When infinite-layer LaNiO₂ (-1% biaxial strain in the (100) plane) is calculated with HSE06, the N(E) within ~0.2 eV of EF is 0.061 states/eV per atom, the spin polarization near EF is 66.68 % and the maximum local spin moment is 1.006 μ_B.
When LaPt₂Si₂ in I4/mmm is calculated with HSE06, the N(E) within ~0.2 eV of EF is 0.437 states/eV per atom.
When Ba₂Cu in Amm2 is calculated with LAK, the N(E) within ~0.2 eV of EF is 0.833 states/eV per atom and the Fermi velocity averaged over the Fermi surface is 3.570 10⁵ m/s.
We ran optB88-vdW on SnPtS₂Te₂ in P3m1 (+1% biaxial strain in the (0001) plane) and found that its N(E) within ~0.2 eV of EF is 0.322 states/eV per atom.